Calculated properties

DD-PBE0 on HSE06 geometries predicts that the Sn_C-Al_C complex in cubic diamond (C) (charge 0, spin 1/2, about Cs symmetry, nucleus: C with 4 C at 1.48 to 1.59 Å, 2.3 Å from the atom with the most spin, mean of 2 alike) has an isotropic ¹³C hyperfine coupling a of 33.0 MHz, an axial ¹³C hyperfine coupling b (A∥ = a + 2b) of 1.86 MHz and a net spin on the atom (in its Voronoi cell) of 0.020 electrons.